Computed values

Pd5Cu6Au (Cmmm) by r²SCAN → reflectivity at 450 nm 55 %, reflectivity at 550 nm 61 %, reflectivity at 633 nm 64 %, reflectivity at 650 nm 64 %
copper magnesium tin selenide (#82) by r²SCAN → electron effective mass m$_{n}$* (density of states) 0.076 mₑ, effective density of states in the conduction band at 300 K 5.2e+17 cm^-3, energy difference between the first and second conduction bands 1.57 eV, hole effective mass 0.91 mₑ, DOS effective mass m*$_{DOS}$ (holes) 1.6 mₑ, hole effective density of states (Nv) at 300 K 5.1e+19 cm^-3
La$_{2}$Ir$_{4}$ZnP$_{3}$ (#115) by r²SCAN → electron occupation of the 5d subshell per lanthanum atom 2.3, occupied La 5d band centre relative to E$_{F}$ -3.44 eV, electron occupation of the 4f subshell per lanthanum atom 0.2, occupied La 4f band centre relative to E$_{F}$ -2.32 eV, electron occupation of the 5d subshell per iridium atom 7.9, occupied Ir 5d band centre relative to E$_{F}$ -3.51 eV
CaAsP (#6) by r²SCAN → cell volume per atom 21.8 Å³ per atom
Fe$_{14}$CoSi (#65) by r²SCAN → partial DOS of Fe 3d states at E$_{F}$ per eV and Fe atom 0.49, partial DOS of Co 3d states at E$_{F}$ per eV and Co atom 0.24, partial DOS of Si 3p states at E$_{F}$ per eV and Si atom 0.25
Cs$_{2}$Ge$_{2}$S$_{5}$ (#15) by r2SCAN+rVV10 → normalized first moment of the occupied S 3p projected density of states about the VBM -1.80 eV
MgCuGa$_{2}$ (#160) by r²SCAN → ε$_{1}$ at 633 nm -11, ε″(633 nm) 28
BaPtTe (#187) by r2SCAN+rVV10 → absorptive part of the interband relative permittivity at 3 eV 11, absorptive part of the interband relative permittivity at 5 eV 5.1
NbCuZnAl (Pmmm) by r²SCAN → electron occupation of the 3p subshell per aluminum atom 2.5, occupied Al 3p band centre relative to E$_{F}$ -3.26 eV
calcium fluoroberyllate (#88) by HSE → calculated energy gap 10.48 eV
Cs4WF10 (I4) by r²SCAN → electron effective mass m$_{n}$* (density of states) 24 mₑ, effective density of states in the conduction band at 300 K 2.9e+21 cm^-3, energy difference between the first and second conduction bands 2.31 eV, DOS effective mass m*$_{DOS}$ (holes) 29 mₑ, hole effective density of states (Nv) at 300 K 4e+21 cm^-3, energy separation ΔE to the next valence band 0.00 eV
Hf$_{2}$Zr$_{3}$Rh$_{3}$ (#71) by r²SCAN → electron occupation of the 5d subshell per hafnium atom 3.1, occupied Hf 5d band centre relative to E$_{F}$ -2.06 eV, electron occupation of the 4d subshell per zirconium atom 2.9, occupied Zr 4d band centre relative to E$_{F}$ -2.70 eV, electron occupation of the 4d subshell per rhodium atom 8.3, occupied Rh 4d band centre relative to E$_{F}$ -3.28 eV